Computed values

* monoclinic ZrO2 in P21/c, Ca on Zr's site next to a vacancy of O, charge -1, spin 1/2, on the O site with 3 Zr at a mean 2.09 Å, about C1 symmetry, nucleus: Zr with 6 O at 2.04 to 2.26 Å, with the most spin: HSE (remark: hardly checked against measurements for such a metal; much of the isotropic part may be the PAW potential's error; the isotropic part is numerically unsure by about 3 MHz; the orbital term is left out, and may be large; the isotropic part lacks core polarization) principal ⁹¹Zr hyperfine value (smallest in size) -71.1 MHz, principal ⁹¹Zr hyperfine value (middle in size) -82.7 MHz, principal ⁹¹Zr hyperfine value (largest in size) -125 MHz
* HfZrO4 in Pc, tungsten on the hafnium site (W(Hf)), polar orthorhombic phase, Hf and Zr in alternate (001) planes, charge -2, spin 1, about C1 symmetry, nucleus: Zr with 7 O at 2.04 to 2.27 Å, 3.42 Å from the atom with the most spin: HSE (remark: hardly checked against measurements for such a metal; this charge is never the stable one; the isotropic part is numerically unsure by about 3 MHz; the isotropic part lacks core polarization) principal ⁹¹Zr hyperfine value (smallest in size) -7.15 MHz, principal ⁹¹Zr hyperfine value (middle in size) -8.14 MHz, principal ⁹¹Zr hyperfine value (largest in size) -8.91 MHz